Within HSE06 ΔSCF on r²SCAN+rVV10 geometries, a surface Hf atom (bonded to 6 O, and to N of the adsorbate; 3.2 Å below the adsorbate-free surface's top heavy atom) beside intact adsorbed HNEtMe on amorphous HfO2 with a surface OH density of 6.7 nm⁻² (surface concentration Γ = 0.84 nm⁻²) (remark: its lab check passed, but had no case like this; one small patch, and a learned potential made the glass; its calibration, in a metal, may not carry over; less sure for a transition metal in a compound) is found to have an EB(Hf 4f7/2) (adsorbate-free surface E_vac = 0, calibrated to one experimental line) of 20.73 eV.